Compound; Symmetry; System; Method; Remark; Activation energy of diffusion at a fixed vacancy concentration [eV]
hafnium(IV) carbide (HfC); Fm-3m; Cd diffusing by the vacancy mechanism, on C's site, paired with a vacancy of C; PBEsol on r²SCAN geometries; the same calculation in r2SCAN missed its lab check; 3.55
PtAl2; Fm-3m; Mo migration by the vacancy mechanism, on Al's site, paired with a vacancy of Al; RPBE on r²SCAN geometries; the same calculation in r2SCAN missed its lab check; 1.29
AlIr; Pm-3m; Pd diffusing by the vacancy mechanism, on Al's site, paired with a vacancy of Al; PBEsol on r²SCAN geometries; "the same calculation in r2SCAN missed its lab check; may not be converged with the cell's size"; 3.48
ruthenium monosilicide (RuSi); Pm-3m; Ta diffusing by the vacancy mechanism, on Si's site, paired with a vacancy of Si; RPBE on r²SCAN geometries; "the same calculation in r2SCAN missed its lab check; may not be converged with the cell's size"; 3.75
tungsten hemicarbide (W2C); P-31m; Rh diffusing by the vacancy mechanism, on W's site, paired with a vacancy of W; PBEsol on r²SCAN geometries; the same calculation in r2SCAN missed its lab check; 2.65
TaTiN2; I41/amd; vacancy-assisted diffusion of substitutional Ag on N sites, an ordered alloy; DFT-r2SCAN; this method missed its lab check; 2.57
AlTiN2; I41/amd; vacancy-assisted diffusion of substitutional Ga on N sites, an ordered alloy; DFT-r2SCAN; this method missed its lab check; 2.85
rhodium aluminide (RhAl); Pm-3m; W diffusing by the vacancy mechanism, on Rh's site, paired with a vacancy of Rh; optB86b-vdW on r²SCAN geometries; the same calculation in r2SCAN missed its lab check; 3.62
TaN; P-62m; K migration by the vacancy mechanism, on Ta's site, paired with a vacancy of Ta; PBEsol on r²SCAN geometries; "the same calculation in r2SCAN missed its lab check; may not be converged with the cell's size"; 4.48
AlOs; Pm-3m; Mn diffusing by the vacancy mechanism, on Al's site, paired with a vacancy of Al; RPBE on r²SCAN geometries; the same calculation in r2SCAN missed its lab check; 4.53
ZrSi2; Cmcm; Ni migration by the vacancy mechanism, on Si's site, paired with a vacancy of Si, axes c < a < b; RPBE on r²SCAN geometries; the same calculation in r2SCAN missed its lab check; 1.23
molybdenum monophosphide (MoP); P-6m2; Ti diffusing by the vacancy mechanism, on Mo's site, paired with a vacancy of Mo; DFT-r2SCAN; "this method missed its lab check; a structure wasn't relaxed in its final electronic state; a saddle isn't fully relaxed"; 3.96
titanium monosilicide (TiSi); Pnma; Pt diffusing by the vacancy mechanism, on Si's site, paired with a vacancy of Si, axes b < c < a; RPBE on r²SCAN geometries; "the same calculation in r2SCAN missed its lab check; an upper bound"; 2.69
AlSc; Pm-3m; Be diffusing by the vacancy mechanism, on Al's site, paired with a vacancy of Al; optB86b-vdW on r²SCAN geometries; "the same calculation in r2SCAN missed its lab check; the whole cell distorts, so it may depend on the cell's size; an upper bound"; 2.54
vanadium aluminium carbide (V2AlC); P63/mmc; Mn diffusing by the vacancy mechanism, on Al's site, paired with a vacancy of Al; PBEsol on r²SCAN geometries; the same calculation in r2SCAN missed its lab check; 1.01
titanium carbosilicide (Ti3SiC2); P63/mmc; Sn diffusing by the vacancy mechanism, on Si's site, paired with a vacancy of Si; RPBE on r²SCAN geometries; the same calculation in r2SCAN missed its lab check; 0.80
iridium(IV) oxide (IrO2); P42/mnm; Mn diffusing by the vacancy mechanism, on Ir's site, paired with a vacancy of Ir; RPBE on r²SCAN geometries; "the same calculation in r2SCAN missed its lab check; a saddle isn't fully relaxed; a lower path may be missing"; 3.74
AlTa2C; P63/mmc; Ge diffusing by the vacancy mechanism, on Al's site, paired with a vacancy of Al; optB86b-vdW on r²SCAN geometries; the same calculation in r2SCAN missed its lab check; 0.49
zirconium(IV) carbide (ZrC); Fm-3m; Sb diffusing by the vacancy mechanism, on Zr's site, paired with a vacancy of Zr; DFT-r2SCAN; "this method missed its lab check; a lower path may be missing"; 2.70
iridium monosilicide (IrSi); Pnma; Zn diffusing by the vacancy mechanism, on Si's site, paired with a vacancy of Si, axes b < a < c; PBEsol on r²SCAN geometries; the same calculation in r2SCAN missed its lab check; 0.84
TaC; Fm-3m; Sc migration by the vacancy mechanism, on Ta's site, paired with a vacancy of Ta; DFT-r2SCAN; "this method missed its lab check; a saddle isn't fully relaxed"; 5.67
CuAl2; I4/mcm; Sb migration by the vacancy mechanism, on Al's site, paired with a vacancy of Al; PBEsol on r²SCAN geometries; "the same calculation in r2SCAN missed its lab check; an upper bound"; 0.48
Mo2C; Pbcn; Ir migration by the vacancy mechanism, on Mo's site, paired with a vacancy of Mo, axes a < c < b; RPBE on r²SCAN geometries; the same calculation in r2SCAN missed its lab check; 2.20
V2N; P-31m; Ag migration by the vacancy mechanism, on V's site, paired with a vacancy of V; optB86b-vdW on r²SCAN geometries; the same calculation in r2SCAN missed its lab check; 2.18
NbB2; P6/mmm; Bi migration by the vacancy mechanism, on Nb's site, paired with a vacancy of Nb; PBEsol on r²SCAN geometries; the same calculation in r2SCAN missed its lab check; 5.69
Ti2AlN; P63/mmc; Hf migration by the vacancy mechanism, on Al's site, paired with a vacancy of Al; optB86b-vdW on r²SCAN geometries; "the same calculation in r2SCAN missed its lab check; an upper bound"; 0.75
TaB2; P6/mmm; Zn migration by the vacancy mechanism, on Ta's site, paired with a vacancy of Ta; DFT-r2SCAN; "this method missed its lab check; the ideal crystal is unstable in this method; an upper bound"; 5.31
ruthenium monoaluminide (RuAl); Pm-3m; La diffusing by the vacancy mechanism, starting from La on Ru's site and a vacancy of Ru, whose lowest pair has La moved to Al's site; RPBE on r²SCAN geometries; "the same calculation in r2SCAN missed its lab check; an upper bound"; 1.75
Mo3Al; Pm-3n; Nb migration by the vacancy mechanism, on Mo's site, paired with a vacancy of Mo; DFT-r2SCAN; "this method missed its lab check; an upper bound"; 3.48
NbN; P-6m2; Ge migration by the vacancy mechanism, on N's site, paired with a vacancy of N; RPBE on r²SCAN geometries; "the same calculation in r2SCAN missed its lab check; a structure wasn't relaxed in its final electronic state"; 3.17
niobium trialuminide (NbAl3); I4/mmm; Os diffusing by the vacancy mechanism, on Al's site, paired with a vacancy of Al; optB86b-vdW on r²SCAN geometries; the same calculation in r2SCAN missed its lab check; 1.09
dipalladium silicide (Pd2Si); P-62m; Cu diffusing by the vacancy mechanism, on Pd's site, paired with a vacancy of Pd; DFT-r2SCAN; this method missed its lab check; 0.87